Computed values

Q: What does r²SCAN+SOC give for the (11-20) surface of WMoGe2 in P-6m2 (6.3 Å film)?
A: The N(E) within ~0.2 eV of E<sub>F</sub> is 0.573 states/eV per atom.

Q: What does DFT (r2SCAN) give for the (010) surface of MgHg<sub>2</sub>SeTe<sub>2</sub> in Cm (4.5 Å slab)?
A: The ionization potential is 5.7 eV.

Q: What does DFT-LDA give for an As-for-Ge substitution (As<sub>Ge</sub>) (next to 4 Ni, 4 Pd and 1 Ti) in TiPdNi<sub>2</sub>Ge<sub>2</sub> in P4mm (sublattice concentration 1/8)?
A: The N(E) within ~0.4 eV of E<sub>F</sub> is 0.924 states/eV per atom, the total magnetization of the cell is 0.004 μB and the max. atomic spin moment m<sub>s</sub> is 0.000 μB.

Task: estimate the PBEsol+D3 result for H<sub>6</sub>NC<sub>2</sub>OCl in P2<sub>1</sub>/m.
Answer: calculated widest band gap in the vicinity of the Fermi level 4.239 eV and calculated energy gap between occupied and unoccupied states 4.239 eV

Q: What does MEAM (force field) give for Fe<sub>3</sub>CoNi<sub>3</sub> in R3m?
A: The atomic volume is 11 Å³ per atom.

Q: What does DFT (PBEsol) give for a neutral Al vacancy (V<sub>Al</sub>) (6-fold site) in Ti<sub>6</sub>Al<sub>7</sub> in R-3m (52-site supercell, μ_Ti at the Ti-rich limit)?
A: The formation energy is 0.9 eV.

Task: estimate the DFT (r2SCAN) result for Nb<sub>2</sub>WAlC<sub>2</sub> in P3m1.
Answer: unit cell dimension a 3.081 Å and c-axis length 19.09 Å

Task: estimate the rev-vdW-DF2 result for a Sn-for-Ga substitution (Sn<sub>Ga</sub>) in Nb<sub>4</sub>GaC<sub>2</sub>P in P-6m2 (sublattice concentration 1/4).
Answer: N(E) within ~0.4 eV of E<sub>F</sub> 0.402 states/eV per atom

Q: What does DFT-LDA give for a nanosheet of Cu<sub>2</sub>SnCl<sub>6</sub> in R3 (layer number N = 1)?
A: The calculated E<sub>g</sub> (direct) is 0.981 eV.

Task: estimate the HSEsol result for the (110) surface of Ti5Ru4Al in P4/mmm (8.7 Å film) (remark: doubtful: it includes the strain energy of another functional's geometry).
Answer: surface energy γ 2.7 J/m2

Q: What does hybrid DFT (HSE06) give for FeCo<sub>3</sub>Ga<sub>4</sub> in P4/mmm (remark: doubtful)?
A: The elastic stiffness coefficient c<sub>44</sub> is 78.00 GPa and the VRH Poisson's ratio is 0.257.

Q: What does DFT-LDA give for a Zn-for-Ni substitution (Zn<sub>Ni</sub>) in Y<sub>2</sub>NiGe<sub>3</sub> in P6/mmm (sublattice concentration 1/4) (remark: doubtful: it includes the strain energy of another functional's geometry)?
A: The substitution energy is 1.1 eV.

Task: estimate the PET-OMAD-S+D3(BJ) (machine-learned potential) result for Al<sub>4</sub>GaP<sub>2</sub>As<sub>3</sub> in Cm.
Answer: arithmetic mean of the Voigt and Reuss shear moduli 38.76 GPa, Hill Young's modulus E<sub>H</sub> 99.72 GPa, max. Γ phonon freq. (computed cell) 437.5 cm^-1, ΔH<sub>mix</sub> relative to Al<sub>5</sub>P<sub>2</sub>As<sub>3</sub> (Imm2) and Ga<sub>5</sub>P<sub>2</sub>As<sub>3</sub> (Imm2) 0.64 meV atom⁻¹, VRH Poisson's ratio 0.286 and Vickers hardness predicted by an empirical model 5.852 GPa

Task: estimate the MS-PBEl result for a Ga-for-Cd substitution (Ga<sub>Cd</sub>) (site 2 of 5) in ordered Cd<sub>0.625</sub>Zn<sub>0.375</sub>S in P3m1 (sublattice concentration 1/15) (remark: doubtful: it includes the strain energy of another functional's geometry).
Answer: substitution energy 0.9 eV

Q: What does PET-OMat-S (machine-learned potential) give for the (100) surface of Hf<sub>8</sub>C<sub>2</sub>N<sub>3</sub> in C2/m (10.5 Å slab)?
A: The surface energy γ is 2.7 J/m2.

Task: estimate the MS1 result for the (101) surface of La<sub>2</sub>Y<sub>4</sub>Sn<sub>3</sub>O<sub>2</sub> in I4/mmm (13.7 Å slab).
Answer: N(E) within ~0.2 eV of E<sub>F</sub> 0.604 states/eV per atom

Task: estimate the DFT (PBEsol) result for Hg<sub>2</sub>Zn<sub>2</sub>S<sub>3</sub>Se in Cm.
Answer: effective mass of electrons 0.06 m_0

Q: What does hybrid DFT (HSE06) give for the (11-20) surface of Hf4AuZnC2 in P-6m2 (4.9 Å film)?
A: The N(E) within ~0.2 eV of E<sub>F</sub> is 0.609 states/eV per atom.

Q: What does r²SCAN+SOC give for a neutral C interstitial (C<sub>i</sub>) in BaSr<sub>2</sub>Mg in C2/m (32-atom host supercell)?
A: The N(E) within ~0.4 eV of E<sub>F</sub> is 1.084 states/eV per atom.

Q: What does HSEsol+SOC give for the (11-20) surface of Sc2PBi in P63/mmc (5.7 Å film) (remark: doubtful: this k-mesh is coarse for a metal)?
A: The electron affinity (EA) is 4.1 eV.

Q: What does DFT (r2SCAN) give for a Sb-for-Sn substitution (Sb<sub>Sn</sub>) in Sr<sub>4</sub>HgSn<sub>2</sub> in R-3m (sublattice concentration 1/8) (remark: doubtful)?
A: The total magnetization of the cell is 1 μB.

Q: What does PET-OMAD-S (machine-learned potential) give for Hf3Ti3CuTe2 in P-62m?
A: The B<sub>0</sub> is 120 GPa.

Task: estimate the TM result for the (001) surface of RbAu<sub>2</sub>PSe<sub>4</sub> in I222 (13.1 Å slab).
Answer: ionization potential 5.3 eV

Task: estimate the hybrid DFT (HSE06) result for the (11-20) surface of BaSiF6 in R-3m (7.2 Å film).
Answer: ionization potential 10.4 eV